Calculations on CrRuCl6 (space group P2/c) (double counting: following, kelvin: 600) with PBEsol+DMFT at 600 K, paramagnetic yield a largest long-lived local moment along one axis in paramagnetic DMFT of 3.1 μB and a maximum DMFT instantaneous local moment √⟨m_z²⟩ of 3.22 μB.